Computed values

DFT-r2SCAN gives a neutral Be vacancy in zinc-blende BeS [F-43m] (Be-rich) an E_form of 5.24 eV.
r2SCAN with HSE06 band edges gives the Ca self-interstitial (Caᵢ) in orthorhombic Ti₂CaO₅ [Pbam, #55] (remark: further charges may be stable) a PL FWHM (300 K, hole capture, initial charge +1) of 0.56 eV.